First-principles data

Task: estimate the r2SCAN result for N on O's site in amorphous InGaZnO4 (cooled at 270 K/ps) (charge -1, as a nitride ion, with N bonded to Zn at 1.95 Å, Zn at 1.98 Å, Ga at 1.98 Å, In at 2.10 Å) (remark: a learned potential made the glass).
Answer: highest harmonic wavenumber of the defect's atoms, with the host held 681 cm-1 and Bader charge of that N -1.54 e